crystal & theory & remark & Δ$_{r}$E for separately adsorbed species [eV] \\
\hline
reaction Ti(N(CH3)2)2Cl2* → Ti(CH3NCH2)(N(CH3)2)Cl2* + H* on Si/Ti-terminated C54-TiSi2(131) (axes a < b < c) & rev-vdW-DF2 & this method puts whole depositions too far uphill & -0.11 \\